DFT results

Q: What does r2SCAN+rVV10 give for a shorted capacitor of wurtzite Al0.67Sc0.33N (0001) between Ti-ended TiN(111) electrodes (8 cation planes thick, ordered alloy with zigzag chains of the rarer cation, rock-salt TiN strained to fit the film, abrupt single-domain model, polarized from bottom to top, with one added N atom in the layer of cation plane 5 from the bottom, one per 55 Å², neutral cell, planes counted from the interface that the polarization points away from) (remark: not checked against measurements; the electrode is strained by up to 5.6%)?
A: The defect-induced band shift relative to the Fermi level in cation plane 7 is 0.34 eV and the defect-induced band shift relative to the Fermi level in cation plane 8 is 0.15 eV.